[rev-vdW-DF2] CH₃NC(CH₃)NCH(ads) → CH₃NC(CH₃)NC(ads) + H(ads) on the Ir(111) surface (remark: not checked against measurements): ΔE_r (each adsorbed species calculated separately) = -0.10 eV